Computed values

BEEF-vdW predicts that neutral interstitial H (Hᵢ) in triclinic HfTi₂N₃ (hafnium titanium nitride) (No. 2) (24-atom cell) has a density of states within about 0.4 eV of the Fermi level of 0.405 states/eV per atom.

vdW-DF-cx predicts that vanadium replacing Ga in GaTi₂C MAX phase (25% V) has a density of states within about 0.4 eV of the Fermi level of 0.559 states/eV per atom.